Computed values

r2SCAN ΔSCF on r2SCAN+rVV10 geometries predicts that a C atom (in C7H9; bonded to 3 C, and to Ru of the surface) of the adsorbed product of the step Ru(EtCp)2 → Ru(EtCp)* + EtCp* on Ru(0001) with one hcp-bound O atom per four top-layer Ru atoms (2×2 periodicity) (areal coverage of 0.99 per square nanometer) (remark: not checked against measurements; the product may have lower forms) has a core-level C 1s binding-energy shift (relative to C bonded to 3 C and Ru in gaseous Ru(EtCp)2, after adding the adsorbate-free surface's work function) of -0.44 eV, an initial-state part of the C 1s shift (relative to C bonded to 3 C and Ru in gaseous Ru(EtCp)2, after adding the adsorbate-free surface's work function) of 1.94 eV and a final-state (screening) part of the C 1s shift (relative to C bonded to 3 C and Ru in gaseous Ru(EtCp)2, after adding the adsorbate-free surface's work function) of -2.38 eV.
RPBE on rescaled r2SCAN geometries gives an isolated [100] nanowire with a diameter of 0.46 nm, made of Ta (#229) (3 atoms per unit cell) (remark: functionals differ widely on its moments) a largest atomic magnetic moment of 0.00 μB.
LAK on r2SCAN geometries gives a Ga atom (bonded to 5 O at 1.85 to 2.07 Å) in amorphous In-Ga-Zn oxide (In:Ga:Zn = 1:3:2) (defect-free, quenched sample 4) (remark: such values missed their lab check; a learned potential made the glass) a quadrupole coupling C_Q of ⁷¹Ga of -15.9 MHz.
transition-state theory on rev-vdW-DF2//r2SCAN+rVV10 gives the reaction O-H* + MoCl5 → O-MoCl4* + HCl at a full inhibitor layer of ethanol (bound by EtOH + OH* → C2H5O* + H2O; 4.7 per nm²), less one molecule per cell, on OH-terminated amorphous Ta2O5 (4.7 OH nm⁻²) (1.27 nm² periodic slab, gas held at 10 Pa) (remark: not checked against measurements; a surface atom is drawn up, over an unknown barrier; from a constrained structure, not a true saddle; one patch of a glass that a learned potential made; the slab has a lower form; the top may be a constrained point on the way into the layer; with estimated vibrations) a log10 of the rate constant of the reaction from the adsorbed state in s⁻¹ (400 °C) of 6.0.
PBEsol on HSE06 geometries predicts that the complex formed by a substitutional Al dopant and a substitutional In dopant in c-Si (charge -1, spin 1/2, about C3v symmetry, nucleus: Si with 4 Si at 2.34 to 2.36 Å, 6.17 Å from the atom with the most spin, mean of 3 alike) has a net spin on the atom (in its Voronoi cell) of 0.027 electrons.
r²SCAN gives CoSi2 (Fm-3m) (fluorite-type structure, in shear on (001) along [100], other stresses relaxed) (remark: past the first instability in r2SCAN) a stiffness of the softest long-wavelength acoustic wave (at 10.5% shear strain) of 22.7 GPa, a stiffness of the softest long-wavelength acoustic wave (at 14% shear strain) of 17.5 GPa, a stiffness of the softest long-wavelength acoustic wave (at 17.5% shear strain) of 20.2 GPa and a stiffness of the softest long-wavelength acoustic wave (at 28% shear strain) of 29.6 GPa.
PBE0-D3(BJ) predicts that the gas-phase reaction SiH2F2 → SiF2 + H2 (remark: the same calculation in ωB97M-V missed its lab check on main-group barriers) has an activation enthalpy at 298 K (one step) of 341.4 kJ/mol and an activation entropy at 298 K and 1 bar (one step) of 7 J/(mol K).
DD-PBE0 on HSE06 geometries gives Fe in an interstitial position in zinc-blende Si0.5Ge0.5 (an ordered alloy, charge 0, spin 1, about Td symmetry, nucleus: Si with 4 Ge at 2.40 to 2.42 Å and 1 Fe at 2.42 Å, 2.42 Å from the atom with the most spin, mean of 4 alike) (remark: the isotropic part lacks core polarization) an isotropic ²⁹Si hyperfine coupling a of 4.80 MHz and an axial ²⁹Si hyperfine coupling b (A∥ = a + 2b) of 1.69 MHz.
GGA-PBEsol predicts that Ag at the coincidence-site-lattice (CSL) interface of Cu(111) and trigonal Ta2N(0001) with Ta termination (solute coverage 1 atom per 0.72 nm², 13:9 coincidence cell, 13.9° rotation, Ta2N strained -1.2% and -1.2%) (remark: not checked against measurements; an idealized interface, with no sites tried inside the Ta2N) has a segregation energy from a substitutional site in bulk Cu (negative if bound) (most stable site) of -0.16 eV.
scalar-relativistic CCSD(T) predicts that an isolated system of two neutral copper atoms (lowest state found, E(AB) − E(A) − E(B)) (remark: not checked against measurements) has an interaction energy (1.8 Å apart) of -0.589 eV and an interaction energy (2 Å apart) of -1.766 eV.
PBEsol + Boltzmann transport with a constant mean free path gives CaAu2 (#74) (r2SCAN-relaxed structure, a < b < c) (remark: the same calculation in r2SCAN missed its lab check) an apparent carrier density from the size of the mean Hall coefficient at 295 K of 1.59 ×10²² cm⁻³ and a Hall mobility at 295 K per nm of mean free path of 2.52 cm²/(V s).
B2GP-PLYP-D3(BJ)//ωB97X-D3(BJ) gives gaseous TiF4(C2H4) (name: (ethylene)tetrafluorotitanium) (remark: not checked against measurements) a vertical ionization energy of 11.21 eV, an adiabatic ionization energy (the cation is in loosely held pieces) of 10.08 eV, a vertical electron affinity of 0.54 eV, an adiabatic electron affinity (the anion is in loosely held pieces) of 1.63 eV and an anion vertical detachment energy (the anion is in loosely held pieces) of 2.72 eV.
rev-vdW-DF2//r2SCAN+rVV10 predicts that the reaction Mg* + F* + SiBr4(g) → MgBr* + SiFBr3(g) at a top Mg atom (originally bonded to 5 F) on MgF2(110) (1.58 nm² cell) (remark: not checked against measurements; a state may be metastable) has a reaction energy of the ligand's uptake of 0.56 eV.
PBEsol on HSE06 geometries gives a N-for-O substitution in rutile SnO2 (charge +1, spin 1, about Cs symmetry, nucleus: Sn with 6 O at 2.06 to 2.08 Å, 3.6 Å from the atom with the most spin) (remark: this charge is never the stable one; the isotropic part lacks core polarization) an isotropic ¹¹⁹Sn hyperfine coupling a of 34.0 MHz and an axial ¹¹⁹Sn hyperfine coupling b (A∥ = a + 2b) of -0.73 MHz.
harmonic transition-state theory on rev-vdW-DF2 predicts that the reaction cyclo[C(CHCH)CHCHCHCH]* → cyclo[C(CHC)CHCHCHCH]* + H* on Al-terminated RuAl(100) (remark: this method missed its lab check on barriers) has a log10 of the forward rate constant in s⁻¹ (200 °C) of 3.5, a log10 of the forward rate constant in s⁻¹ (300 °C) of 5.1, a log10 of the forward rate constant in s⁻¹ (400 °C) of 6.3 and a log10 of the backward rate constant in s⁻¹ (300 °C, per site at unit coverages) of 10.9.
harmonic transition-state theory on rev-vdW-DF2 predicts that SiCl3N(CH3)2* → SiCl2N(CH3)2* + Cl* on the Si/Ti-terminated C54-TiSi2(131) surface (lattice parameters a < b < c) (remark: this method missed its lab check on barriers) has a log10 of the forward rate constant in s⁻¹ (200 °C) of 11.3, a log10 of the forward rate constant in s⁻¹ (300 °C) of 11.5, a log10 of the forward rate constant in s⁻¹ (400 °C) of 11.6, a log10 of the backward rate constant in s⁻¹ (300 °C, per site at unit coverages) of -8.4 and a log10 of the reaction probability per collision from the gas (300 °C) of 0.0.
HSE predicts that interstitial hydrogen near the interface between amorphous Al2O3 and the underlying amorphous In3GaZn2O8 (d = 2.3 Å into a-Al2O3 from interface 1, configuration 1 O at q = +1 and 1 Ga + 1 In at q = -1, E_F − E_V(a-In3GaZn2O8) = 0, H2-molecule chemical potential) (remark: one site in one model; not checked against measurements) has a formation energy (charge +1) of -2.95 eV.
ωB97X-D3(BJ) predicts that gaseous Sc(OMe)⁻ (doublet, anion of: methoxoscandium) has a Sc-O distance of 1.931 Å.
RPBE on rescaled rev-vdW-DF2 geometries predicts that inward diffusion of H at the Ru/Si-terminated CsCl-type RuSi(110) surface (the most weakly bound atom of an adsorbed layer of 9.6 H atoms/nm² (7 per cell), with the others left on the surface, from its most stable site on the surface to that up to 2.15 Å deep) (remark: not checked against measurements) has an overall barrier (without zero-point energy) of 1.22 eV.
r2SCAN + SOC + Boltzmann transport gives half-Heusler MgNiSb (F-43m) (remark: the same calculation in r2SCAN missed its lab check) a phonon-limited resistivity at 295 K of 8.92 μΩ cm, a phonon-limited resistivity at 373 K of 11.5 μΩ cm and a phonon-limited resistivity at 673 K of 20.8 μΩ cm.
ωB97M-V//PBE0-D3(BJ) predicts that the gas-phase reaction SbH2(NMe2) → SbH3 + MeN=CH2 (remark: not checked against measurements) has an activation enthalpy at 298 K (one step) of 287.7 kJ/mol, a Gibbs energy of activation at 298 K and 1 bar (one step) of 289 kJ/mol, a Gibbs energy of activation at 500 K and 1 bar (one step) of 289 kJ/mol and a Gibbs energy of activation at 700 K and 1 bar (one step) of 290 kJ/mol.
ωB97X-D3(BJ) predicts that gaseous XeF4 (name: xenon tetrafluoride) has a zero-point energy of 0.209 eV, a lowest harmonic wavenumber of 150 cm-1 and a highest harmonic wavenumber of 605 cm-1.
ωB97M-V//PBE0-D3(BJ) predicts that the gas-phase reaction Pt(MeCp)Me3 + H2O → PtMe3(OH) + MeCpH (remark: not checked against measurements; a structure keeps a stray imaginary mode) has a reaction enthalpy at 298 K of 165.0 kJ/mol, a Gibbs energy of reaction at 298 K and 1 bar of 153 kJ/mol, a Gibbs energy of reaction at 500 K and 1 bar of 146 kJ/mol and a Gibbs energy of reaction at 700 K and 1 bar of 138 kJ/mol.
rev-vdW-DF2 predicts that an adlayer of N(CH3)2 on Si-terminated IrSi(011) (axes b < a < c) (1.57 nm² cell) has a work function (2.5 per nm²) of 4.15 eV, a mean Bader charge per adsorbate (2.5 per nm²) of -0.70 e, a work function (3.2 per nm²) of 4.01 eV, a mean Bader charge per adsorbate (3.2 per nm²) of -0.71 e, a work function (3.8 per nm²) of 3.96 eV and a mean Bader charge per adsorbate (3.8 per nm²) of -0.71 e.
r2SCAN with half a core hole gives an O atom (neighbours Zn at 1.84 Å (which has 3 O), Zn at 1.94 Å (5 O), In at 2.03 Å (6 O)) in InGaZnO4 quenched into the amorphous state at 270 K ps⁻¹ (defect-free, melt-quenched sample 3, broadened by 1 eV, energy scale aligned to the experimental peak of ZnO) (remark: such values missed their lab check; a learned potential made the glass) an onset of the O K-edge absorption (where the cross-section reaches 0.25 Mb) of 531.38 eV, a centroid of the O K-edge absorption (over 528 to 548 eV) of 538.92 eV, a peak energy of the O K-edge absorption (1st of 3 peaks) of 533.7 eV, a peak energy of the O K-edge absorption (2nd of 3 peaks) of 537.3 eV and a peak energy of the O K-edge absorption (3rd of 3 peaks) of 541.1 eV.
HISS predicts that nitrogen vacancy near the interface of (0001)-oriented GaN with Al2O3 (6.2 Å into the GaN from interface 2, the N face, (000-1), of GaN against Al2O3, total charge +2, reaction: H in the N vacancy → the vacancy + H on a nearby anion) (remark: one path at one site in one model; not checked against measurements) has a forward barrier of 2.57 eV.
PBEsol ΔSCF on r2SCAN+rVV10 geometries gives a surface N atom (bonded to H and Si, and to Si of the adsorbate; 1.1 Å below the adsorbate-free surface's top heavy atom) beside intact adsorbed SiCl4 on amorphous Si3N4 bearing 4.3 NH2 groups and 4.3 NH groups per square nanometer (areal coverage of 0.86 per square nanometer) (remark: its lab check passed, but had no case like this; one small patch, and a learned potential made the glass; the surface is metastable, as it has a lower form; a bond of the surface opens) a core-level N 1s binding energy (from the vacuum level of the adsorbate-free surface, calibrated to one measured line) of 401.74 eV and a core-level N 1s binding-energy shift (relative to the substrate's own line) of 0.58 eV.
optB88-vdW on rev-vdW-DF2 geometries gives an ordered monolayer of the sulfonic acid C10H5F17O3S (R-SO3H → RSO3* + H*, R = 1H,1H,2H,2H-perfluorodecyl, H* on a surface anion) on bare m-HfO2(-111) surface (Γ = 3.44 molecules nm⁻², 3/cell) (remark: this kind of calculation missed its lab check; such changes were mostly too negative) a change in work function on coating (the step in the vacuum level, with no band bending) of 0.44 eV.
a collision-limit estimate on PBE0-D3(BJ) gives the gas-phase reaction SnH2Et2 → SnH2Et + Et (remark: not checked against measurements) a log10 of an upper bound on the high-pressure rate constant in s⁻¹ (200 °C) of -8.5, a log10 of an upper bound on the high-pressure rate constant in s⁻¹ (300 °C) of -3.5 and a log10 of an upper bound on the high-pressure rate constant in s⁻¹ (400 °C) of 0.0.
ωB97M-V/SMD//B3LYP-D4 gives H3O⁺-mediated Si–N bond hydrolysis in Si(NH2)3–NHSi(CH3)3 (SiCN cluster model) in aqueous solution (3 extra explicit H2O, [etchant] = 1 M, associative pathway) (remark: this method missed its lab check; in ωB97M-V/SMD it lies below a neighboring minimum, so is no barrier from that side) a Gibbs energy of the fourth transition state relative to the separated reactants (H transfer, 25 °C) of -38.2 kJ/mol.
HSE gives the complex formed by a B-for-Si substitution and a P-for-Si substitution in alpha-quartz SiO2 (#154) (charge +1, spin 1/2, about C1 symmetry, nucleus: P with 4 O at 1.51 to 1.54 Å, part of the defect, 3.87 Å from the atom with the most spin) (remark: the isotropic part lacks core polarization) a principal ³¹P hyperfine value (smallest in size) of -2.06 MHz, a principal ³¹P hyperfine value (middle in size) of -3.17 MHz and a principal ³¹P hyperfine value (largest in size) of -3.24 MHz.
scalar-relativistic PBE0 predicts that an isolated neutral P–Os atom pair (lowest state found, E(AB) − E(A) − E(B)) (remark: not checked against measurements) has an interaction energy (0.25 Å apart) of 10546.4 eV, an interaction energy (0.3 Å apart) of 6728.9 eV, an interaction energy (0.35 Å apart) of 4510.1 eV, an interaction energy (0.4 Å apart) of 3131.9 eV, an interaction energy (0.45 Å apart) of 2217.2 eV and an interaction energy (0.5 Å apart) of 1595.7 eV.